Task: estimate the r2SCAN+rVV10 result for BaAu2GeSe3S in P1, #1 (remark: without LO-TO splitting).
Answer: highest zone-center phonon frequency 357 cm⁻¹

Q: What does r2SCAN give for SrTa2O6 in P4/mmm, #123 (remark: without LO-TO splitting)?
A: The highest zone-center phonon frequency is 906 cm⁻¹.

Q: What does r2SCAN give for Sr3Ge2O7 in I4/mmm, #139 (remark: without LO-TO splitting)?
A: The highest zone-center phonon frequency is 679 cm⁻¹.

Task: estimate the r2SCAN result for NdCrGe3 in P63/mmc, #194 (remark: without LO-TO splitting).
Answer: highest zone-center phonon frequency 290 cm⁻¹

Task: estimate the r2SCAN result for PdF3 in R-3c, #167 (remark: has imaginary modes; without LO-TO splitting).
Answer: highest zone-center phonon frequency 519 cm⁻¹

Task: estimate the r2SCAN+rVV10 result for BaAgPS4 in I-4, #82 (remark: has imaginary modes; without LO-TO splitting).
Answer: highest zone-center phonon frequency 535 cm⁻¹

Q: What does r2SCAN+U give for CoMoO3(SeO3)·H2O in P-1, #2 (remark: without LO-TO splitting)?
A: The highest zone-center phonon frequency is 3433 cm⁻¹.

Q: What does r2SCAN give for KInGe2O6 in C2/c, #15 (remark: without LO-TO splitting)?
A: The highest zone-center phonon frequency is 877 cm⁻¹.

Q: What does r2SCAN give for CsC4O3N2H4I in P-1 (remark: without LO-TO splitting)?
A: The highest zone-center phonon frequency is 3221 cm⁻¹.

Task: estimate the r2SCAN+rVV10 result for NH4AsO2 in P21/c, #14 (remark: without LO-TO splitting).
Answer: highest zone-center phonon frequency 3224 cm⁻¹

Q: What does r2SCAN give for BaGe2O5 in Cmce, #64 (remark: without LO-TO splitting)?
A: The highest zone-center phonon frequency is 890 cm⁻¹.

Task: estimate the r2SCAN+rVV10 result for Mg3AsP in P21/m, #11 (remark: without LO-TO splitting).
Answer: highest zone-center phonon frequency 427 cm⁻¹

Task: estimate the r2SCAN+rVV10 result for PdPS in Pbcn, #60 (remark: without LO-TO splitting).
Answer: highest zone-center phonon frequency 483 cm⁻¹

Q: What does r2SCAN give for Na2AuAs in Cmcm, #63 (remark: without LO-TO splitting)?
A: The highest zone-center phonon frequency is 232 cm⁻¹.

Q: What does r2SCAN+rVV10 give for CuMgInTe3 in Cm, #8 (remark: without LO-TO splitting)?
A: The highest zone-center phonon frequency is 265 cm⁻¹.

Q: What does r2SCAN give for diopside-type CaMgGe2O6 (remark: without LO-TO splitting)?
A: The highest zone-center phonon frequency is 854 cm⁻¹.

Q: What does r2SCAN+rVV10 give for SrCuSb in P63/mmc, #194 (remark: without LO-TO splitting)?
A: The highest zone-center phonon frequency is 188 cm⁻¹.

Task: estimate the r2SCAN result for AgF2 in Cmce, #64 (remark: has imaginary modes; without LO-TO splitting).
Answer: highest zone-center phonon frequency 454 cm⁻¹

Task: estimate the r2SCAN result for Sr2Al6O11 in Pnnm, #58 (remark: without LO-TO splitting).
Answer: highest zone-center phonon frequency 967 cm⁻¹

Q: What does r2SCAN give for Sr2P2TeO9 in P-1, #2 (remark: without LO-TO splitting)?
A: The highest zone-center phonon frequency is 1177 cm⁻¹.

Task: estimate the r2SCAN result for Na2Zn(SO4)2·4H2O in P21/c (remark: without LO-TO splitting).
Answer: highest zone-center phonon frequency 3536 cm⁻¹

Task: estimate the r2SCAN result for Zr2S in Pnnm (remark: without LO-TO splitting).
Answer: highest zone-center phonon frequency 332 cm⁻¹

Task: estimate the r2SCAN result for La2MgHfO6 in P21/c, #14 (remark: without LO-TO splitting).
Answer: highest zone-center phonon frequency 693 cm⁻¹

Q: What does r2SCAN give for CsCr5Se8 in C2/m, #12 (remark: without LO-TO splitting)?
A: The highest zone-center phonon frequency is 291 cm⁻¹.

Q: What does r2SCAN give for BaGeN2 in I-42d (remark: has imaginary modes; without LO-TO splitting)?
A: The highest zone-center phonon frequency is 789 cm⁻¹.

Q: What does r2SCAN+rVV10 give for 6H-CdI2 in P3m1, #156 (remark: without LO-TO splitting)?
A: The highest zone-center phonon frequency is 150 cm⁻¹.

Task: estimate the r2SCAN result for Mn2SnS4 in Cmmm, #65 (remark: without LO-TO splitting).
Answer: highest zone-center phonon frequency 307 cm⁻¹

Task: estimate the r2SCAN+U result for alpha-CoSO4 (remark: without LO-TO splitting).
Answer: highest zone-center phonon frequency 1233 cm⁻¹

Q: What does r2SCAN+rVV10 give for MnSb2Se4 in C2/m, #12 (remark: without LO-TO splitting)?
A: The highest zone-center phonon frequency is 224 cm⁻¹.

Task: estimate the r2SCAN+rVV10 result for Sr2Ca2As2O in I4/mmm, #139 (remark: without LO-TO splitting).
Answer: highest zone-center phonon frequency 389 cm⁻¹

Task: estimate the r2SCAN result for Mg2HgZnS4 in I-42m (remark: without LO-TO splitting).
Answer: highest zone-center phonon frequency 349 cm⁻¹

Task: estimate the r2SCAN+U result for Fe3O2(PO4)2 in P21/c, #14 (remark: without LO-TO splitting).
Answer: highest zone-center phonon frequency 1142 cm⁻¹